Computed values

DFT (LDA) run on TiZrSe4 [P-3m1] finished: heat of formation = -1.24 eV atom⁻¹
DFT (PBEsol) run on Al₄PAs₂Sb [R3m] finished: heat of formation = -0.34 eV atom⁻¹